DFT results

Within r2SCAN+D4, KCdSb in P4/nmm is found to have a cell volume per atom of 31.7 Å3/atom.

orthorhombic Cd3Se2Te in Immm was studied in PET-OMAD-S (machine-learned potential), where its cell volume per atom equals 23.9 Å3/atom.